DFT results

## NH2 adsorbed on Ge(100)-(2×1), with one OH and one H on each dimer, and every OH on the same side of the row, coverage 0.78 per nm², reacted: NH3 (with H from the surface, unbound)
rev-vdW-DF2//r²SCAN+rVV10 results
remark: not checked against measurements; other products may be lower
energy change on reactive adsorption of the gas-phase molecule (negative if exothermic): -2.54 eV

## C2H2 adsorbed on α-cristobalite SiO2(101) with 4.9 single silanols per nm², coverage 0.61 per nm², reacted: C2H3O (with OH from the surface, on Si)
rev-vdW-DF2//r²SCAN+rVV10 results
remark: the same calculation in r2SCAN+rVV10 missed its lab check; other products may be lower
energy change on reactive adsorption of the gas-phase molecule (negative if exothermic): -0.77 eV

## NF<sub>3</sub>/m-ZrO<sub>2</sub>(-111) (clean surface), coverage 0.75 per nm², reacted: split into NO (with O from the surface, unbound) and 3 × F (on Zr), 3 F-N bonds opened
ωB97M-V//r²SCAN+rVV10 results
remark: not checked against measurements; other products may be lower
energy change on reactive adsorption of the gas-phase molecule (negative if exothermic): -6.03 eV

## CF<sub>2</sub> on 4H-SiC(0001) terminated by one H atom per surface Si atom, coverage 1.02 per nm², reacted: CHF2 (with H from the surface, on Si)
RPBE-D3//r²SCAN+rVV10 results
remark: not checked against measurements; other products may be lower
energy change on reactive adsorption of the gas-phase molecule (negative if exothermic): -2.21 eV

## GaN(0001) with three F for every four top Ga atoms and adsorbed SiCl<sub>4</sub>, coverage 0.95 per nm², reacted: split into SiCl3 (on F) and Cl (on Ga), 1 Si-Cl bond opened
HSE06-D3//r²SCAN+rVV10 results
remark: not checked against measurements; the slab has an unscreened polarization field; other products may be lower
energy change on reactive adsorption of the gas-phase molecule (negative if exothermic): -1.78 eV

## SiH<sub>3</sub>(NiPr<sub>2</sub>) on an initially clean, non-crystalline InGaZnO<sub>4</sub> surface, coverage 0.86 per nm², reacted: split into SiC6H16N (on Ga and O) and H (on Zn), 1 Si-H bond opened
rev-vdW-DF2//r²SCAN+rVV10 results
remark: not checked against measurements; one small patch, and a learned potential made the glass; other products may be lower
energy change on reactive adsorption of the gas-phase molecule (negative if exothermic): -2.62 eV

## hexafluoroacetylacetone (enol) adsorbed on bare α-Al2O3(0001), coverage 0.73 per nm², reacted: split into C5HO2F6 (on Al) and H (on O), 1 O-H bond opened
r²SCAN+rVV10 results
remark: not checked against measurements; other products may be lower
energy change on reactive adsorption of the gas-phase molecule (negative if exothermic): -3.04 eV

## SiH2(NEt2)2 adsorbed on TiN(111), with a full layer of O in the places of the next N, and H on one O in three, coverage 0.62 per nm², reacted: SiC8H24N2 (with H2 from the surface, on O)
rev-vdW-DF2 results
remark: not checked against measurements; an idealized termination; other products may be lower
energy change on reactive adsorption of the gas-phase molecule (negative if exothermic): -1.94 eV

## Hf(NMe2)4 adsorbed on β-Si3N4(0001) with 6.0 OH and 6.0 NH per nm², coverage 0.67 per nm², reacted: HfC8H25N4 (with H from the surface, on O)
rev-vdW-DF2//r²SCAN+rVV10 results
remark: not checked against measurements; the surface is metastable, as it has a lower form; other products may be lower
energy change on reactive adsorption of the gas-phase molecule (negative if exothermic): -1.78 eV

## Hf(NMe2)4 adsorbed on bare Ti(0001), coverage 0.84 per nm², reacted: split into HfC8H23N4 (on Ti) and H (on Ti), 3 C-H bonds opened and 2 Hf-H bonds formed
r²SCAN+rVV10 results
remark: this method missed its lab check; the slab's magnetism is unchecked; the slab's magnetism is probably much exaggerated; other products may be lower
energy change on reactive adsorption of the gas-phase molecule (negative if exothermic): -6.46 eV

## CF<sub>2</sub>(ads) on clean Mo(110), coverage 0.89 per nm², reacted: split into CF (on Mo) and F (on Mo), 1 C-F bond opened
rev-vdW-DF2 results
remark: the same calculation in r2SCAN+rVV10 missed its lab check; other products may be lower
energy change on reactive adsorption of the gas-phase molecule (negative if exothermic): -4.87 eV

## ZrCp(NMe2)3 adsorbed on bare C54-TiSi2(001), coverage 0.64 per nm², reacted: split into ZrC9H17N2 (on Si and Ti) and C2H6N (on Ti), 1 Zr-N bond opened
rev-vdW-DF2 results
remark: not checked against measurements; the thin slab distorts; the surface is metastable, as it has a lower form; other products may be lower
energy change on reactive adsorption of the gas-phase molecule (negative if exothermic): -2.61 eV

## HCOOH adsorbate on dimerized Si<sub>0.5</sub>Ge<sub>0.5</sub>(100), 2×1 reconstruction, every dimer atom carrying exactly one H, coverage 0.82 per nm², reacted: CH3O2 (with H from the surface, on Si)
RPBE-D3//r²SCAN+rVV10 results
remark: not checked against measurements; one random arrangement of the alloy; other products may be lower
energy change on reactive adsorption of the gas-phase molecule (negative if exothermic): -0.79 eV

## SiMe3(OMe) adsorbed on hydroxylated monoclinic HfO2(-111), with 2.3 terminal OH and 2.3 bridging OH per nm², coverage 0.76 per nm², reacted: split into SiC3H9 (on O) and CH3O (on Hf), 1 Si-O bond opened
rev-vdW-DF2//r²SCAN+rVV10 results
remark: not checked against measurements; other products may be lower
energy change on reactive adsorption of the gas-phase molecule (negative if exothermic): -1.23 eV

## GeCl<sub>4</sub> adsorbed on the clean RuAl(110) surface, coverage 1.00 per nm², reacted: split into GeCl (on Ru) and 3 × Cl (on Al and Ru), 3 Ge-Cl bonds opened
r²SCAN+rVV10 results
remark: this method missed its lab check
energy change on reactive adsorption of the gas-phase molecule (negative if exothermic): -5.15 eV

## trifluoroacetylacetone (enol) adsorbed on Si(100)-(2×1), with one H on each dimer atom, coverage 0.85 per nm², reacted: C5H6O2F3 (with H from the surface, on Si), 1 O-H bond opened and 1 O-H bond formed
r²SCAN+rVV10 results
remark: not checked against measurements; other products may be lower
energy change on reactive adsorption of the gas-phase molecule (negative if exothermic): -1.40 eV

## NF<sub>3</sub>(ads) on clean Cu(111), coverage 1.14 per nm², reacted: split into NF (on Cu) and 2 × F (on Cu), 2 F-N bonds opened
r²SCAN+rVV10 results
remark: this method missed its lab check; other products may be lower
energy change on reactive adsorption of the gas-phase molecule (negative if exothermic): -4.69 eV

## F2 adsorbed on bare Ru(0001), coverage 0.99 per nm², reacted: split into 2 × F (on Ru), 1 F-F bond opened
r²SCAN+rVV10 results
remark: this method missed its lab check
energy change on reactive adsorption of the gas-phase molecule (negative if exothermic): -6.69 eV

## acetylacetone (enol) adsorbed on fluorinated bixbyite Y2O3(111), with 3.1 bridging F per nm², coverage 0.52 per nm², reacted: split into C5H7O2 (on Y) and H (on O), 1 O-H bond opened
ωB97M-V//r²SCAN+rVV10 results
remark: not checked against measurements; other products may be lower
energy change on reactive adsorption of the gas-phase molecule (negative if exothermic): -2.80 eV

## AlMe2(OiPr) adsorbed on bare W(110), coverage 0.88 per nm², reacted: split into AlC4H10O (on W) and CH3 (on W), 1 Al-C bond opened
rev-vdW-DF2 results
remark: the same calculation in r2SCAN+rVV10 missed its lab check; counts from the monomer, though the vapour can be largely dimers; other products may be lower
energy change on reactive adsorption of the gas-phase molecule (negative if exothermic): -2.94 eV

## HF adsorbed on bare bixbyite-structured In<sub>2</sub>O<sub>3</sub>(111), coverage 0.56 per nm², reacted: split into F (on In) and H (on O), 1 F-H bond opened
RPBE-D3//r²SCAN+rVV10 results
remark: not checked against measurements; other products may be lower
energy change on reactive adsorption of the gas-phase molecule (negative if exothermic): -1.70 eV

## OH adsorbed on hydroxylated rutile SnO2(110), with 4.7 terminal OH and 4.7 bridging OH per nm², coverage 0.78 per nm², reacted: OH2 (with H from the surface, unbound)
r²SCAN+rVV10 results
remark: not checked against measurements; depends on the slab's thickness; other products may be lower
energy change on reactive adsorption of the gas-phase molecule (negative if exothermic): -0.62 eV

## SiH2(NHtBu)2 adsorbed on bare anatase TiO2(101), coverage 0.52 per nm², reacted: its Si on 1 O, rearranged, and in the adsorbate 1 Si-H bond opened and 1 N-H bond formed
r²SCAN+rVV10 results
remark: not checked against measurements; electrons probably enter the slab's conduction band, so it's sensitive to the cell and method; other products may be lower
energy change on reactive adsorption of the gas-phase molecule (negative if exothermic): -1.91 eV

## SF4 adsorbed on bare cubic TaN(100), distorted, coverage 0.65 per nm², reacted: split into S (on Ta) and 4 × F (on Ta), 4 S-F bonds opened
vdW-DF2 results
remark: the same calculation in r2SCAN+rVV10 missed its lab check; the clean slab has a lower form in this method; the thin slab distorts; the surface is metastable, as it has a lower form
energy change on reactive adsorption of the gas-phase molecule (negative if exothermic): -13.63 eV

## BuSH adsorbed on bare Rh(111), coverage 1.01 per nm², reacted: split into C4H9S (on Rh) and H (on Rh), 1 S-H bond opened
rev-vdW-DF2 results
remark: the same calculation in r2SCAN+rVV10 missed its lab check; other products may be lower
energy change on reactive adsorption of the gas-phase molecule (negative if exothermic): -2.78 eV

## MoO<sub>2</sub>Cl<sub>2</sub> on the clean wurtzite ZnO(10-10) surface, coverage 0.75 per nm², reacted: split into MoO2Cl (on O and Zn) and Cl (on Zn), 1 Mo-Cl bond opened
RPBE-D3//r²SCAN+rVV10 results
remark: not checked against measurements; other products may be lower
energy change on reactive adsorption of the gas-phase molecule (negative if exothermic): -2.81 eV

## Ta(NMe2)5 adsorbed on bare AlN(10-10), coverage 0.59 per nm², reacted: split into TaC8H24N4 (on Al and N) and C2H6N (on Al), 1 Ta-N bond opened
HSE06-D3//r²SCAN+rVV10 results
remark: not checked against measurements; other products may be lower
energy change on reactive adsorption of the gas-phase molecule (negative if exothermic): -5.72 eV

## SiH(NMe2)3 adsorbed on bare Cu2O(111), coverage 0.81 per nm², reacted: split into SiC6H18N3 (on Cu and O) and OH (with O from the surface, unbound), 1 Si-H bond opened
r²SCAN+rVV10 results
remark: not checked against measurements; other products may be lower
energy change on reactive adsorption of the gas-phase molecule (negative if exothermic): -2.85 eV

## AlHMe2 adsorbed on bare Ir(111), coverage 0.98 per nm², reacted: split into AlCH3 (on Ir), H (on Ir) and CH3 (on Ir), 1 Al-H and 1 Al-C bonds opened
r²SCAN+rVV10 results
remark: this method missed its lab check; counts from the monomer, though the vapour can be largely dimers; other products may be lower
energy change on reactive adsorption of the gas-phase molecule (negative if exothermic): -3.95 eV

## ZnEt2 adsorbed on bare Ta(110), coverage 0.81 per nm², reacted: split into ZnC2H5 (on Ta) and C2H5 (on Ta), 1 Zn-C bond opened
vdW-DF2 results
remark: the same calculation in r2SCAN+rVV10 missed its lab check; other products may be lower
energy change on reactive adsorption of the gas-phase molecule (negative if exothermic): -1.75 eV

## HCl(ads) on clean Ni(111), coverage 1.20 per nm², reacted: split into Cl (on Ni) and H (on Ni), 1 Cl-H bond opened
RPBE results
remark: the same calculation in r2SCAN+rVV10 missed its lab check; other products may be lower
energy change on reactive adsorption of the gas-phase molecule (negative if exothermic): -1.31 eV

## SiHCl3 adsorbed on bare CoSi2(111), ending in a Si-Co-Si trilayer, coverage 0.91 per nm², reacted: split into SiCl2 (on Co and Si), H (on Si) and Cl (on Co and Si), 1 Si-H and 1 Si-Cl bonds opened
vdW-DF2 results
remark: not checked against measurements; other products may be lower
energy change on reactive adsorption of the gas-phase molecule (negative if exothermic): -0.10 eV